Computed values

- Au2ReTi3 in P4/mmm: PET-OMat-S (machine-learned potential) elastic stiffness coefficient c44 71.80 GPa, VRH Poisson's ratio 0.334, aggregate compressional wave velocity VP 4.388 km/s, shear sound speed (polycrystalline) 2.193 km/s, Debye temperature (elastic) 286.8 K
- TiF in R-3m: r²SCAN+D3(BJ) average DOS within approximately ±0.2 eV of the Fermi level 0.325 states/eV per atom, mean Fermi velocity ⟨vF⟩ 1.583 10⁵ m/s
- Sn2AsS in R-3m, -3.6% [11-20] uniaxial strain: r²SCAN theoretical energy band gap 0.0 eV
- MnTiTe4 in P-3m1, P = 2 GPa: r²SCAN+rVV10 cell length a 3.794 Å, lattice parameter c 12.32 Å, density 6.633 g/cc, mean distance to the closest neighbouring atom 2.712 Å, shortest Te nearest-neighbour distance 2.669 Å, longest center-to-vertex distance in the Te coordination polyhedron 2.755 Å
- InKO2 in P63/mmc: LDA E_form -1.8 eV per atom
- AlAg2BTe3Se in P1: r²SCAN harmonic mean of the directional hole effective masses 0.275 m_e, Hill-averaged shear modulus GH 20.12 GPa, Young's modulus (Voigt–Reuss–Hill average) 53.83 GPa, maximum zone-centre phonon frequency ω_max of the modelled cell 513.3 1/cm, mixing energy relative to Ag2AlBSe4 and Ag2AlBTe4 in the I-4 structure 9.703 meV per atom, VRH Poisson's ratio 0.338
- Hf5Ti2C7 in R3m: B3LYP volume 15 Å³ per atom
- W5Ti3 in Pmm2: GGA-PBEsol lowest optical-branch frequency at the BZ center (negative for an imaginary mode) 86.27 1/cm
- CuZnSn2O6 in R3: AM05 average DOS within approximately ±0.2 eV of the Fermi level 0.409 states/eV per atom, electron spin polarization in an energy window around EF -99.84 %, highest spin magnetic moment among all atomic sites 0.618 Bohr magnetons
- Al2Co6Zr3Y in R3m: r²SCAN density 7.331 g/cc, mean distance to the closest neighbouring atom 2.549 Å, cell length a 5.107 Å, lattice parameter c 23.17 Å, mean nearest-neighbour (NN) distance of zirconium for a coordination number of 16 2.948 Å, mean nearest-neighbour (NN) distance of yttrium for a coordination number of 16 2.972 Å
- Ti4BN3 in Pm-3m: PET-OMAD-S (machine-learned potential) B0 245 GPa
- VNbTaN3 in Cm: GGA-PBEsol volume 10 Å³ per atom
- Na2HOBr in P21/m: HSE06+BSE EB of the lowest-lying direct exciton 0.647 eV, first bright exciton energy EX 4.254 eV, n at 589 nm including e–h interaction 1.776
- InPd6V in P4/mmm: r²SCAN+SOC average DOS within approximately ±0.2 eV of the Fermi level 0.599 states/eV per atom, highest spin magnetic moment among all atomic sites 1.451 Bohr magnetons, magnitude of the largest atomic orbital magnetic moment 0.028 Bohr magnetons
- ordered Mg0.4Zn0.6S0.6Se0.4 in R3m: GGA-PBEsol volume 22 Å³ per atom
- HfNbCu in P4/nmm: mBEEF volume 17 Å³ per atom
- ordered Sn0.5Ge0.5Se2 in P-42c: LDA E_form -0.2 eV per atom
- In2Pt3Ti in P4/mmm, at the lattice parameters of TiRh3In2: AM05 average DOS within approximately ±0.2 eV of the Fermi level 0.578 states/eV per atom
- LiRuO3 in Pmmm: BEEF-vdW volume 12 Å³ per atom
- Ca3Ga3Ge2SbO14 in P321: MACE-MPA-0 (machine-learned potential) (remark: without LO-TO splitting) maximum zone-center phonon frequency (no LO-TO splitting) 754 1/cm
- MoGeO2 in R-3m: GGA-PBEsol lowest optical-branch frequency at the BZ center (negative for an imaginary mode) 75.72 1/cm
- Cu2LuLaO2S2 in P4mm: PBEsol+U static εr 22
- Ag2CsI3 in Immm: r²SCAN+D3(BJ)-ATM+SOC E_form -0.9 eV per atom
- K3SbS2Se2 in Fmm2: PET-OMAD-S+D3(BJ) (machine-learned potential) E_form -0.9 eV per atom